Simulation summary

We ran r2SCAN+U+rVV10 on TlBaMnCl5 (space group C2/c) and found that its m$_{e}$* is 2.20 m_e.

When TaSi (space group Immm, No. 71) is calculated with DFT-r2SCAN, the elastic constant C$_{44}$ is 191 GPa, the elastic constant C$_{55}$ is 97.6 GPa and the elastic constant C$_{66}$ is 83.9 GPa.

When SrZnIrO$_{5}$ (space group C2/c, No. 15) is calculated with DFT-r2SCAN (remark: elastically unstable), the elastic constant C$_{46}$ is 54.6 GPa.

When Mn$_{2}$Rh$_{4}$GaGe (space group R$\bar{3}$m, No. 166) is calculated with DFT-r2SCAN, the mean Bader atomic volume of manganese is 9.9 Å^3, the mean Bader atomic volume of rhodium is 16.4 Å^3, the mean Bader atomic volume of gallium is 11.4 Å^3 and the mean Bader atomic volume of germanium is 12.7 Å^3.

When CsKHgO$_{2}$ (space group I4mm, No. 107) is calculated with r2SCAN shifted to the HSE06 gap, the threshold energy for direct absorption of 1 per micrometer is 3.93 eV, the calculated excess of the optical onset over the energy gap is 0.52 eV, the threshold energy for direct absorption of 10 per micrometer is 4.21 eV, the α$_{dir}$(589 nm) is 0.00 per μm and the η$_{max}$ of an ideal 0.5 μm thick solar cell (direct transitions only) is 0.1 %.

We ran DFT-r2SCAN on Mg$_{2}$NiPt (space group I4/mmm, No. 139) and found that its abs. cross section per particle volume (small sphere in water, 400–700 nm) is 20 μm²/μm³ and its abs. cross section per particle volume (small sphere in water, 700–1350 nm) is 4.4 μm²/μm³.

When FrTaBr$_{6}$ (space group C2/c, No. 15) is calculated with DFT-HSE06, the calculated lowest direct bandgap is 3.02 eV, the calculated E$_{g}$ (with SOC) is 2.72 eV and the calculated minimum direct band gap with spin-orbit coupling is 2.77 eV.

We ran DFT-r2SCAN on PaNiAs (space group P$\bar{6}$m2, No. 187) and found that its ε$_{1}$ at 633 nm is 14 and its Im(ε) at 633 nm is 21.

When MnFe$_{3}$ (space group Pm$\bar{3}$n, No. 223) is calculated with DFT-r2SCAN, the Mn 3d partial density of states at the Fermi level per eV per Mn atom is 0.30 and the Fe 3d partial density of states at the Fermi level per eV per Fe atom is 0.31.

When Ba$_{4}$Rh$_{2}$AgZn (space group P$\bar{6}$m2, No. 187) is calculated with r2SCAN+rVV10, the free-carrier plasma frequency is 2.35 eV, the root-mean-square Fermi velocity is 3.39 ×10⁵ m/s, the ρλ is 33.2 ×10⁻¹⁶ Ω m², the smallest principal plasma frequency is 2.27 eV, the Drude plasma energy (maximum over directions) is 2.50 eV and the product of bulk resistivity and mean free path (ρ$_{0λ}$) along the optimal axis is 32.1 ×10⁻¹⁶ Ω m².

When Ba₄AuN (space group Cmcm) is calculated with DFT-r2SCAN, the reflection dip wavelength λ$_{dip}$ is 610 nm and the reflectance at the dip is 22 %.

When Ca$_{2}$CoNbO$_{6}$ (space group P2$_{1}$/c, No. 14) is calculated with r2SCAN+U, the K/G is 1.80, the longitudinal wave speed c$_{L}$ is 8.24 km s⁻¹, the transverse elastic wave velocity v$_{t}$ is 4.66 km s⁻¹, the mean acoustic wave velocity is 5.18 km s⁻¹, the characteristic Debye temperature Θ is 693 K and the amorphous limit of the lattice thermal conductivity is 2.0 W m-1 K-1.